Fe$_4$Cu$_2$Tl$_4$O$_9$ (C2, no. 5) was studied in DFT-r2SCAN, where its lead of parallel spins over the best other order equals -387 meV per magnetic atom.
Co$_2$Cs$_2$O$_5$ (C2/m, no. 12) was studied in r2SCAN+U, where its lead of parallel spins over the best other order equals -466.2 meV per magnetic atom.
Na2NiRhO6 (C2/c) was studied in r2SCAN+U, where its lead of parallel spins over the best other order equals -30 meV per magnetic atom.
Within r2SCAN+U, MnF3 (P21/c) is found to have a lead of parallel spins over the best other order of 10 meV per magnetic atom.
Fe$_4$K$_2$O$_7$ (P$\bar{3}$1m, no. 162) was studied in r2SCAN+U, where its lead of parallel spins over the best other order equals -268.9 meV per magnetic atom.
FeTlS$_2$ (I$\bar{4}$2d, no. 122) was studied in DFT-r2SCAN, where its lead of parallel spins over the best other order equals -554 meV per magnetic atom.
Within DFT-r2SCAN, CuPtPd$_2$ (P4/nmm, no. 129) (remark: the magnetic order is undecided) is found to have a lead of parallel spins over the best other order of 1 meV per magnetic atom.
Within DFT-r2SCAN, CuFeVS4 (P-42c) is found to have a lead of parallel spins over the best other order of -30 meV per magnetic atom.
K4TiMn2Sb4 (I-42m) was studied in r2SCAN+rVV10, where its lead of parallel spins over the best other order equals -21 meV per magnetic atom.
Within DFT-r2SCAN, TlMn$_2$AsTe (I4mm, no. 107) is found to have a lead of parallel spins over the best other order of -393 meV per magnetic atom.
MnBeO$_3$ (Fddd, no. 70) was studied in r2SCAN+U, where its lead of parallel spins over the best other order equals -17.6 meV per magnetic atom.
Within r2SCAN+U, CrTiF7 (Imma) is found to have a lead of parallel spins over the best other order of -4 meV per magnetic atom.
Within r2SCAN+rVV10, Rb2PbCrBr6 (P-1) is found to have a lead of parallel spins over the best other order of -2.8 meV per magnetic atom.
MnFeCo2 (Fm-3m) was studied in DFT-r2SCAN, where its lead of parallel spins over the best other order equals 260 meV per magnetic atom.
Within DFT-r2SCAN, MnRhIr2Si2 (Pm) is found to have a lead of parallel spins over the best other order of -25 meV per magnetic atom.
Within DFT-r2SCAN, Fe$_3$O$_{10}$S$_2$ (P$\bar{1}$, no. 2) is found to have a lead of parallel spins over the best other order of -149 meV per magnetic atom.
ReFeBa$_2$O$_6$ (P6$_3$mc, no. 186) was studied in DFT-r2SCAN, where its lead of parallel spins over the best other order equals 61 meV per magnetic atom.
TaRuNa$_2$O$_6$ (P2$_1$/c, no. 14) was studied in DFT-r2SCAN, where its lead of parallel spins over the best other order equals -174 meV per magnetic atom.
FeRbSiO$_4$ (Pna2$_1$, no. 33) was studied in r2SCAN+U, where its lead of parallel spins over the best other order equals -11 meV per magnetic atom.
Within r2SCAN+U, Fe4F13 (C2/m) is found to have a lead of parallel spins over the best other order of -103 meV per magnetic atom.
Cr2VWO8 (Imm2) was studied in r2SCAN+U, where its lead of parallel spins over the best other order equals 10 meV per magnetic atom.
U$_9$B$_2$N$_9$ (Cmmm, no. 65) was studied in DFT-r2SCAN, where its lead of parallel spins over the best other order equals -20 meV per magnetic atom.
Fe$_4$ZnCaLi$_4$O$_{10}$ (P1, no. 1) was studied in DFT-r2SCAN, where its lead of parallel spins over the best other order equals -237.5 meV per magnetic atom.
CuTlCs$_2$F$_6$ (Fm$\bar{3}$m, no. 225) was studied in DFT-r2SCAN, where its lead of parallel spins over the best other order equals -56 meV per magnetic atom.